First-principles data

otherwise clean Si(001)-2×1, calculated in a cell of four dimers, reaction H* + H* → H2(g) (recombinative desorption) at the two atoms of one dimer (Si-H and Si-H), cell cross-section 1.18 nm² parallel to the surface / RPBE//r2SCAN+rVV10 (remark: r2SCAN+rVV10 missed its lab check on barriers) / energy barrier: 2.32 eV / Ea,rev (from adsorbed products): 0.62 eV
α-cristobalite SiO₂(101) terminated by 4.9 non-geminal single silanol groups per nm², reaction O-Hf(C5H5)2Cl* + H2O → O-Hf(C5H5)2(OH)* + HCl (co-reactant's ligand exchange; following O-H* + HfCp2Cl2 → O-Hf(C5H5)2Cl* + HCl; the grafted Hf is bonded to one O of the surface), cell cross-section 1.63 nm² parallel to the surface / rev-vdW-DF2//r2SCAN+rVV10 (remark: r2SCAN+rVV10 missed its lab check on barriers; a higher saddle may lie on the way) / barrier height referenced to the adsorbed state: 1.12 eV / TS energy vs. separated reactants: 0.44 eV / ΔE‡_rev (referenced to an intermediate): 0.47 eV / overall reaction barrier, maximum energy rise from any state to a subsequent state, including product desorption: 1.18 eV